Relaxed structures from a DFT study of Al(N(CH3)2)(acac) adsorbed on Al/Cu-terminated η2-CuAl(001) (axes b < c < a)

They can include metastable forms and reference structures, such as a clean host or a free molecule. Learned potentials proposed many of the starting structures, and made any amorphous part.

A slab (Al73C7Cu66H13NO2), relaxed in rev-vdW-DF2 with the first 96 atoms held:
162
Lattice="12.7364 0 0 -3.9308 11.6078 0 0 0 30" pbc="T T F"
Al 2.988 1.012 6
Al 9.356 1.012 6
Cu 0.957 2.48 6.026
Cu 7.325 2.48 6.026
Al 1.677 4.881 6
Al 8.045 4.881 6
Cu -0.354 6.35 6.026
Cu 6.015 6.35 6.026
Al 0.367 8.75 6
Al 6.735 8.75 6
Cu -1.664 10.219 6.026
Cu 4.704 10.219 6.026
Al 0.236 0.08 6.053
Al 6.604 0.08 6.053
Al -1.074 3.949 6.053
Al 5.294 3.949 6.053
Al -2.385 7.819 6.053
Al 3.984 7.819 6.053
Cu 3.058 3.192 7.314
Cu 9.426 3.192 7.314
Cu 1.748 7.061 7.314
Cu 8.116 7.061 7.314
Cu 0.438 10.931 7.314
Cu 6.806 10.931 7.314
Cu 5.284 1.789 7.399
Cu 11.652 1.789 7.399
Cu 3.973 5.659 7.399
Cu 10.341 5.659 7.399
Cu 2.663 9.528 7.399
Cu 9.031 9.528 7.399
Al 0.909 2.464 8.638
Al 7.277 2.464 8.638
Al -0.401 6.334 8.638
Al 5.967 6.334 8.638
Al -1.711 10.203 8.638
Al 4.657 10.203 8.638
Al 3.487 1.181 8.86
Al 9.855 1.181 8.86
Al 2.177 5.05 8.86
Al 8.545 5.05 8.86
Al 0.866 8.919 8.86
Al 7.235 8.919 8.86
Al 4.754 3.767 9.083
Al 11.123 3.767 9.083
Al 3.444 7.636 9.083
Al 9.812 7.636 9.083
Al 2.134 11.505 9.083
Al 8.502 11.505 9.083
Cu 1.69 0.572 10.321
Cu 8.059 0.572 10.321
Cu 0.38 4.442 10.321
Cu 6.748 4.442 10.321
Cu -0.93 8.311 10.321
Cu 5.438 8.311 10.321
Cu 2.605 3.039 10.406
Cu 8.974 3.039 10.406
Cu 1.295 6.908 10.406
Cu 7.663 6.908 10.406
Cu -0.015 10.777 10.406
Cu 6.353 10.777 10.406
Al 3.986 1.35 11.72
Al 10.354 1.35 11.72
Al 0.37 2.282 11.668
Al 6.738 2.282 11.668
Cu 4.707 3.75 11.694
Cu 11.075 3.75 11.694
Al 2.676 5.219 11.72
Al 9.044 5.219 11.72
Al -0.941 6.151 11.668
Al 5.427 6.151 11.668
Cu 3.397 7.62 11.694
Cu 9.765 7.62 11.694
Al 1.366 9.088 11.72
Al 7.734 9.088 11.72
Al -2.251 10.02 11.668
Al 4.117 10.02 11.668
Cu 2.086 11.489 11.694
Cu 8.455 11.489 11.694
Cu 1.75 0.593 12.982
Cu 8.119 0.593 12.982
Cu 0.44 4.462 12.982
Cu 6.808 4.462 12.982
Cu -0.87 8.331 12.982
Cu 5.498 8.331 12.982
Cu 2.666 3.059 13.067
Cu 9.034 3.059 13.067
Cu 1.355 6.928 13.067
Cu 7.723 6.928 13.067
Cu 0.045 10.798 13.067
Cu 6.413 10.798 13.067
Al 4.659 3.734 14.305
Al 11.028 3.734 14.305
Al 3.349 7.604 14.305
Al 9.717 7.604 14.305
Al 2.039 11.473 14.305
Al 8.407 11.473 14.305
Al 0.845 2.406 14.545
Al 7.23 2.443 14.54
Al 5.914 6.323 14.536
Al 4.583 10.18 14.521
Al -0.388 6.364 14.63
Al -1.783 10.165 14.557
Al 2.171 5.03 14.688
Al 8.482 5.031 14.727
Al 3.44 1.151 14.751
Al 9.826 1.158 14.772
Al 0.785 8.934 14.803
Al 7.181 8.904 14.769
Cu -0.028 4.271 16.016
Cu 4.138 5.731 16.044
Cu 10.471 5.718 15.99
Cu 5.462 1.823 16.063
Cu 6.262 4.286 16.142
Cu 4.969 8.177 16.147
Cu 2.818 9.562 16.084
Cu 9.167 9.62 16.113
Cu 1.213 0.417 16.218
Cu 7.613 0.428 16.16
Cu 11.836 1.842 16.201
Cu -1.405 8.091 16.248
Al 4.016 3.514 17.125
Al 9.032 7.39 17.121
Cu 3.39 1.088 17.236
Cu 2.029 5.029 17.152
Cu 8.317 5.059 17.214
Al 2.649 7.351 17.16
Al 5.163 10.409 17.227
Al 1.389 11.191 17.155
Cu 9.708 1.228 17.285
Al 1.461 2.646 17.333
Al 7.715 2.65 17.303
Al 10.329 3.688 17.287
Al 6.335 6.496 17.325
Cu 0.678 8.737 17.342
Cu 7.066 8.868 17.287
Al -1.264 10.317 17.301
Al 7.823 11.214 17.535
Al -0.213 6.187 17.659
Al 11.822 2.066 18.751
O 11.168 3.776 18.974
O 0.814 2.568 19.119
C -0.881 5.038 19.391
N 11.92 0.28 19.5
H 1.307 0.144 19.6
H 9.948 6.024 19.691
H 9.826 0.22 19.897
C 1.135 3.611 20.015
H 3.224 3.142 20.116
C 0.365 4.711 20.116
C -3.505 11.454 20.181
C -1.87 5.802 20.257
H -3.507 10.355 20.291
C 6.836 11.463 20.333
H 6.786 10.361 20.392
H -1.43 6.758 20.583
C 2.374 3.329 20.794
H 0.71 5.474 20.82
H 0.499 0.295 21.188
H 10.582 5.221 21.154
H 10.869 0.261 21.354
H 2.254 2.421 21.409
H 2.623 4.173 21.451

A slab (Al73C7Cu66H13NO2), relaxed in rev-vdW-DF2 with the first 96 atoms held:
162
Lattice="12.7364 0 0 -3.9308 11.6078 0 0 0 30" pbc="T T F"
Al 2.988 1.012 6
Al 9.356 1.012 6
Cu 0.957 2.48 6.026
Cu 7.325 2.48 6.026
Al 1.677 4.881 6
Al 8.045 4.881 6
Cu -0.354 6.35 6.026
Cu 6.015 6.35 6.026
Al 0.367 8.75 6
Al 6.735 8.75 6
Cu -1.664 10.219 6.026
Cu 4.704 10.219 6.026
Al 0.236 0.08 6.053
Al 6.604 0.08 6.053
Al -1.074 3.949 6.053
Al 5.294 3.949 6.053
Al -2.385 7.819 6.053
Al 3.984 7.819 6.053
Cu 3.058 3.192 7.314
Cu 9.426 3.192 7.314
Cu 1.748 7.061 7.314
Cu 8.116 7.061 7.314
Cu 0.438 10.931 7.314
Cu 6.806 10.931 7.314
Cu 5.284 1.789 7.399
Cu 11.652 1.789 7.399
Cu 3.973 5.659 7.399
Cu 10.341 5.659 7.399
Cu 2.663 9.528 7.399
Cu 9.031 9.528 7.399
Al 0.909 2.464 8.638
Al 7.277 2.464 8.638
Al -0.401 6.334 8.638
Al 5.967 6.334 8.638
Al -1.711 10.203 8.638
Al 4.657 10.203 8.638
Al 3.487 1.181 8.86
Al 9.855 1.181 8.86
Al 2.177 5.05 8.86
Al 8.545 5.05 8.86
Al 0.866 8.919 8.86
Al 7.235 8.919 8.86
Al 4.754 3.767 9.083
Al 11.123 3.767 9.083
Al 3.444 7.636 9.083
Al 9.812 7.636 9.083
Al 2.134 11.505 9.083
Al 8.502 11.505 9.083
Cu 1.69 0.572 10.321
Cu 8.059 0.572 10.321
Cu 0.38 4.442 10.321
Cu 6.748 4.442 10.321
Cu -0.93 8.311 10.321
Cu 5.438 8.311 10.321
Cu 2.605 3.039 10.406
Cu 8.974 3.039 10.406
Cu 1.295 6.908 10.406
Cu 7.663 6.908 10.406
Cu -0.015 10.777 10.406
Cu 6.353 10.777 10.406
Al 3.986 1.35 11.72
Al 10.354 1.35 11.72
Al 0.37 2.282 11.668
Al 6.738 2.282 11.668
Cu 4.707 3.75 11.694
Cu 11.075 3.75 11.694
Al 2.676 5.219 11.72
Al 9.044 5.219 11.72
Al -0.941 6.151 11.668
Al 5.427 6.151 11.668
Cu 3.397 7.62 11.694
Cu 9.765 7.62 11.694
Al 1.366 9.088 11.72
Al 7.734 9.088 11.72
Al -2.251 10.02 11.668
Al 4.117 10.02 11.668
Cu 2.086 11.489 11.694
Cu 8.455 11.489 11.694
Cu 1.75 0.593 12.982
Cu 8.119 0.593 12.982
Cu 0.44 4.462 12.982
Cu 6.808 4.462 12.982
Cu -0.87 8.331 12.982
Cu 5.498 8.331 12.982
Cu 2.666 3.059 13.067
Cu 9.034 3.059 13.067
Cu 1.355 6.928 13.067
Cu 7.723 6.928 13.067
Cu 0.045 10.798 13.067
Cu 6.413 10.798 13.067
Al 4.659 3.734 14.305
Al 11.028 3.734 14.305
Al 3.349 7.604 14.305
Al 9.717 7.604 14.305
Al 2.039 11.473 14.305
Al 8.407 11.473 14.305
Al 0.828 2.416 14.529
Al 7.242 2.446 14.534
Al -0.471 6.336 14.52
Al 5.905 6.318 14.541
Al -1.786 10.178 14.535
Al 4.592 10.177 14.521
Al 3.444 1.152 14.743
Al 8.493 5.042 14.741
Al 9.831 1.158 14.755
Al 2.113 5.03 14.838
Al 0.801 8.9 14.786
Al 7.178 8.902 14.771
Cu 5.486 1.816 16.04
Cu -0.047 4.293 16.049
Cu 7.629 0.419 16.142
Cu 6.288 4.288 16.133
Cu 4.125 5.717 16.08
Cu 10.503 5.717 16.066
Cu 2.829 9.567 16.069
Cu 9.172 9.618 16.099
Cu 1.226 0.413 16.182
Cu 11.835 1.853 16.2
Cu -1.398 8.161 16.164
Cu 4.977 8.165 16.156
Al 4.079 3.503 17.128
Al 9.038 7.395 17.117
Cu 3.424 1.099 17.223
Al 1.529 2.634 17.236
Cu 8.341 5.047 17.234
Al 2.69 7.368 17.174
Al 5.167 10.39 17.238
Al 1.435 11.224 17.171
Cu 9.72 1.18 17.254
Al 7.727 2.632 17.296
Al 10.326 3.639 17.315
Al -0.015 6.442 17.318
Al 6.349 6.483 17.333
Cu 0.718 8.832 17.311
Cu 7.077 8.86 17.293
Al -1.242 10.356 17.278
Cu 2.047 4.996 17.463
Al 7.849 11.203 17.517
Al 11.996 2.051 18.694
O 0.911 2.723 19.007
O 11.073 3.568 19.138
C 1.339 4.126 19.292
H 1.438 0.17 19.533
N 12.05 0.297 19.461
H 9.774 5.802 19.67
C -1.119 4.708 19.753
C 0.219 4.944 19.777
H 9.963 0.305 19.897
H 3.286 3.413 19.937
C -3.365 11.48 20.129
H -3.358 10.381 20.248
C 2.457 4.03 20.317
H 0.526 5.852 20.306
C 6.974 11.548 20.334
C 10.577 5.563 20.391
H 6.899 10.452 20.443
H 2.852 5.032 20.544
H -1.726 6.499 20.768
H 0.653 0.334 21.127
H 10.101 5.026 21.228
H 11.033 0.388 21.335
H 2.096 3.57 21.257

A slab (Al73C7Cu66H13NO2), relaxed in rev-vdW-DF2 with the first 96 atoms held:
162
Lattice="12.7364 0 0 -3.9308 11.6078 0 0 0 30" pbc="T T F"
Al 2.988 1.012 6
Al 9.356 1.012 6
Cu 0.957 2.48 6.026
Cu 7.325 2.48 6.026
Al 1.677 4.881 6
Al 8.045 4.881 6
Cu -0.354 6.35 6.026
Cu 6.015 6.35 6.026
Al 0.367 8.75 6
Al 6.735 8.75 6
Cu -1.664 10.219 6.026
Cu 4.704 10.219 6.026
Al 0.236 0.08 6.053
Al 6.604 0.08 6.053
Al -1.074 3.949 6.053
Al 5.294 3.949 6.053
Al -2.385 7.819 6.053
Al 3.984 7.819 6.053
Cu 3.058 3.192 7.314
Cu 9.426 3.192 7.314
Cu 1.748 7.061 7.314
Cu 8.116 7.061 7.314
Cu 0.438 10.931 7.314
Cu 6.806 10.931 7.314
Cu 5.284 1.789 7.399
Cu 11.652 1.789 7.399
Cu 3.973 5.659 7.399
Cu 10.341 5.659 7.399
Cu 2.663 9.528 7.399
Cu 9.031 9.528 7.399
Al 0.909 2.464 8.638
Al 7.277 2.464 8.638
Al -0.401 6.334 8.638
Al 5.967 6.334 8.638
Al -1.711 10.203 8.638
Al 4.657 10.203 8.638
Al 3.487 1.181 8.86
Al 9.855 1.181 8.86
Al 2.177 5.05 8.86
Al 8.545 5.05 8.86
Al 0.866 8.919 8.86
Al 7.235 8.919 8.86
Al 4.754 3.767 9.083
Al 11.123 3.767 9.083
Al 3.444 7.636 9.083
Al 9.812 7.636 9.083
Al 2.134 11.505 9.083
Al 8.502 11.505 9.083
Cu 1.69 0.572 10.321
Cu 8.059 0.572 10.321
Cu 0.38 4.442 10.321
Cu 6.748 4.442 10.321
Cu -0.93 8.311 10.321
Cu 5.438 8.311 10.321
Cu 2.605 3.039 10.406
Cu 8.974 3.039 10.406
Cu 1.295 6.908 10.406
Cu 7.663 6.908 10.406
Cu -0.015 10.777 10.406
Cu 6.353 10.777 10.406
Al 3.986 1.35 11.72
Al 10.354 1.35 11.72
Al 0.37 2.282 11.668
Al 6.738 2.282 11.668
Cu 4.707 3.75 11.694
Cu 11.075 3.75 11.694
Al 2.676 5.219 11.72
Al 9.044 5.219 11.72
Al -0.941 6.151 11.668
Al 5.427 6.151 11.668
Cu 3.397 7.62 11.694
Cu 9.765 7.62 11.694
Al 1.366 9.088 11.72
Al 7.734 9.088 11.72
Al -2.251 10.02 11.668
Al 4.117 10.02 11.668
Cu 2.086 11.489 11.694
Cu 8.455 11.489 11.694
Cu 1.75 0.593 12.982
Cu 8.119 0.593 12.982
Cu 0.44 4.462 12.982
Cu 6.808 4.462 12.982
Cu -0.87 8.331 12.982
Cu 5.498 8.331 12.982
Cu 2.666 3.059 13.067
Cu 9.034 3.059 13.067
Cu 1.355 6.928 13.067
Cu 7.723 6.928 13.067
Cu 0.045 10.798 13.067
Cu 6.413 10.798 13.067
Al 4.659 3.734 14.305
Al 11.028 3.734 14.305
Al 3.349 7.604 14.305
Al 9.717 7.604 14.305
Al 2.039 11.473 14.305
Al 8.407 11.473 14.305
Al -0.466 6.3 14.535
Al -1.778 10.181 14.546
Al 4.598 10.176 14.547
Al 0.828 2.447 14.569
Al 7.262 2.418 14.551
Al 5.926 6.367 14.568
Al 8.56 5.056 14.652
Al 9.822 1.143 14.759
Al 3.42 1.165 14.764
Al 2.118 5.025 14.788
Al 0.803 8.896 14.777
Al 7.169 8.926 14.781
Cu 6.34 4.307 15.934
Cu 5.429 1.864 16.031
Cu 4.162 5.661 16.072
Cu 10.54 5.673 16.074
Cu 2.823 9.568 16.068
Cu 9.179 9.586 16.089
Cu 1.214 0.432 16.189
Cu 7.57 0.417 16.171
Cu 11.763 1.903 16.15
Cu -0.076 4.266 16.241
Cu -1.398 8.146 16.188
Cu 4.981 8.116 16.218
Cu 8.383 5.023 17.052
Al 9.015 7.346 17.134
Al 1.396 11.263 17.148
Al 7.684 11.263 17.119
Al 2.725 7.359 17.154
Cu 3.376 1.154 17.274
Cu 9.613 1.197 17.25
Al 1.459 2.637 17.305
Cu 2.123 4.966 17.312
Al 0.094 6.472 17.274
Cu 7.065 8.829 17.304
Cu 0.729 8.867 17.293
Al -1.262 10.368 17.303
Al 5.073 10.354 17.312
Al 7.491 2.605 17.419
Al 4.35 3.562 17.549
Al 10.371 3.568 17.545
Al 6.318 6.348 17.494
O 6.924 3.21 19.136
C 5.54 3.822 19.284
Al 8.348 4.396 19.293
N 10.178 3.81 19.607
C 5.608 5.321 19.561
H -1.933 5.844 19.631
H 4.61 5.778 19.561
H 9.805 1.75 19.967
H -0.674 4.674 20.117
C 10.986 4.91 20.186
H 4.828 2.023 20.267
H 11.473 2.274 20.322
C 10.411 2.571 20.381
C 6.543 5.989 20.351
C 4.915 3.101 20.475
H 7.02 8.068 20.494
O 7.761 5.508 20.564
H 3.902 3.49 20.665
H 5.279 7.706 20.713
C 6.296 7.351 20.918
H 10.726 5.078 21.245
H 10.146 2.715 21.443
H 5.518 3.237 21.391
H 6.464 7.321 22.007

A slab (Al73C7Cu66H13NO2), relaxed in rev-vdW-DF2 with the first 96 atoms held:
162
Lattice="12.7364 0 0 -3.9308 11.6078 0 0 0 30" pbc="T T F"
Al 2.988 1.012 6
Al 9.356 1.012 6
Cu 0.957 2.48 6.026
Cu 7.325 2.48 6.026
Al 1.677 4.881 6
Al 8.045 4.881 6
Cu -0.354 6.35 6.026
Cu 6.015 6.35 6.026
Al 0.367 8.75 6
Al 6.735 8.75 6
Cu -1.664 10.219 6.026
Cu 4.704 10.219 6.026
Al 0.236 0.08 6.053
Al 6.604 0.08 6.053
Al -1.074 3.949 6.053
Al 5.294 3.949 6.053
Al -2.385 7.819 6.053
Al 3.984 7.819 6.053
Cu 3.058 3.192 7.314
Cu 9.426 3.192 7.314
Cu 1.748 7.061 7.314
Cu 8.116 7.061 7.314
Cu 0.438 10.931 7.314
Cu 6.806 10.931 7.314
Cu 5.284 1.789 7.399
Cu 11.652 1.789 7.399
Cu 3.973 5.659 7.399
Cu 10.341 5.659 7.399
Cu 2.663 9.528 7.399
Cu 9.031 9.528 7.399
Al 0.909 2.464 8.638
Al 7.277 2.464 8.638
Al -0.401 6.334 8.638
Al 5.967 6.334 8.638
Al -1.711 10.203 8.638
Al 4.657 10.203 8.638
Al 3.487 1.181 8.86
Al 9.855 1.181 8.86
Al 2.177 5.05 8.86
Al 8.545 5.05 8.86
Al 0.866 8.919 8.86
Al 7.235 8.919 8.86
Al 4.754 3.767 9.083
Al 11.123 3.767 9.083
Al 3.444 7.636 9.083
Al 9.812 7.636 9.083
Al 2.134 11.505 9.083
Al 8.502 11.505 9.083
Cu 1.69 0.572 10.321
Cu 8.059 0.572 10.321
Cu 0.38 4.442 10.321
Cu 6.748 4.442 10.321
Cu -0.93 8.311 10.321
Cu 5.438 8.311 10.321
Cu 2.605 3.039 10.406
Cu 8.974 3.039 10.406
Cu 1.295 6.908 10.406
Cu 7.663 6.908 10.406
Cu -0.015 10.777 10.406
Cu 6.353 10.777 10.406
Al 3.986 1.35 11.72
Al 10.354 1.35 11.72
Al 0.37 2.282 11.668
Al 6.738 2.282 11.668
Cu 4.707 3.75 11.694
Cu 11.075 3.75 11.694
Al 2.676 5.219 11.72
Al 9.044 5.219 11.72
Al -0.941 6.151 11.668
Al 5.427 6.151 11.668
Cu 3.397 7.62 11.694
Cu 9.765 7.62 11.694
Al 1.366 9.088 11.72
Al 7.734 9.088 11.72
Al -2.251 10.02 11.668
Al 4.117 10.02 11.668
Cu 2.086 11.489 11.694
Cu 8.455 11.489 11.694
Cu 1.75 0.593 12.982
Cu 8.119 0.593 12.982
Cu 0.44 4.462 12.982
Cu 6.808 4.462 12.982
Cu -0.87 8.331 12.982
Cu 5.498 8.331 12.982
Cu 2.666 3.059 13.067
Cu 9.034 3.059 13.067
Cu 1.355 6.928 13.067
Cu 7.723 6.928 13.067
Cu 0.045 10.798 13.067
Cu 6.413 10.798 13.067
Al 4.659 3.734 14.305
Al 11.028 3.734 14.305
Al 3.349 7.604 14.305
Al 9.717 7.604 14.305
Al 2.039 11.473 14.305
Al 8.407 11.473 14.305
Al 0.858 2.442 14.538
Al 7.222 2.446 14.543
Al -0.468 6.311 14.52
Al -1.77 10.182 14.548
Al 4.587 10.163 14.543
Al 5.919 6.323 14.583
Al 8.509 5.011 14.739
Al 3.421 1.156 14.78
Al 9.796 1.168 14.764
Al 2.128 5.038 14.774
Al 0.813 8.9 14.754
Al 7.142 8.931 14.799
Cu 5.438 1.832 16.07
Cu 11.815 1.844 16.058
Cu -0.07 4.284 16.142
Cu 10.51 5.71 16.062
Cu 4.126 5.752 16.131
Cu 2.822 9.551 16.087
Cu 9.172 9.582 16.075
Cu 1.225 0.415 16.175
Cu 7.59 0.428 16.151
Cu 6.284 4.277 16.152
Cu 4.962 8.108 16.246
Cu -1.423 8.154 16.173
Al 3.978 3.503 17.105
Al 9.002 7.352 17.124
Al 10.4 3.517 17.158
Cu 8.43 4.958 17.23
Al 0.083 6.497 17.221
Cu 0.69 8.878 17.246
Al 1.383 11.241 17.16
Al 7.762 11.264 17.178
Cu 3.332 1.125 17.3
Cu 9.719 1.16 17.278
Al 1.334 2.618 17.318
Al 7.708 2.611 17.32
Cu 2.024 5.011 17.29
Cu 7.067 8.868 17.33
Al -1.297 10.347 17.325
Al 5.115 10.42 17.257
Al 2.73 7.427 17.45
Al 6.418 6.339 17.494
Al 5.276 8.311 19.049
O 3.425 7.899 19.247
H 4.139 5.41 19.399
N 5.957 6.519 19.438
H 0.769 7.945 19.803
H 5.561 4.503 19.989
C 5.058 5.488 19.996
H 7.837 7.386 19.954
H 1.447 6.351 20.127
H 7.722 5.628 20.25
C 7.167 6.582 20.293
C 1.443 7.395 20.5
C 2.795 7.979 20.45
O 5.462 9.231 20.582
H 4.787 5.731 21.04
H 6.879 6.785 21.339
H 1.025 7.432 21.513
C 3.366 8.631 21.538
C 4.616 9.26 21.584
H 2.753 8.676 22.438
H 5.214 11.098 22.478
C 5.065 10.046 22.772
H 6.043 9.678 23.122
H 4.343 10.003 23.595
